First-principles data

HSE06 hybrid DFT gives the (101) surface of Hf4FePt (P4/mcc) (4.2 Å film) (remark: doubtful: it includes the strain energy of another functional's geometry) a surface energy σ of 1.89 J/m².
HSE06 hybrid DFT predicts that a CuSr2(010) slab (Pnma, No. 62) (8.6 Å film) (remark: doubtful: it includes the strain energy of another functional's geometry) has a surface energy σ of 0.50 J/m².
r2SCAN meta-GGA gives the (100) surface of Ta5Pt (C2/m) (9.6 Å film) a surface energy σ of 3.61 J/m².
DFT (PBEsol) gives an AuSiY(001) slab (Pnma, No. 62) (15.4 Å film) a surface energy σ of 1.74 J/m².
r²SCAN+SOC gives the (001) surface of CsTl2NbTe4 (I-42m) (9.0 Å film) (remark: doubtful: it includes the strain energy of another functional's geometry) a surface energy σ of 0.11 J/m².
HSE06 hybrid DFT gives a MnTa4(110) slab (I4/m, No. 87) (15.3 Å film) (remark: doubtful: it includes the strain energy of another functional's geometry) a surface energy σ of 2.93 J/m².
PET-OMat-S (machine-learned potential) predicts that an AlCu6Y2(11-20) slab (P-3m1, No. 164) (10.7 Å film) has a surface energy σ of 1.32 J/m².
HSE06 hybrid DFT predicts that a Ge2Ni2Sr(101) slab (I4/mmm, No. 139) (7.6 Å film) (remark: doubtful: it includes the strain energy of another functional's geometry) has a surface energy σ of 0.96 J/m².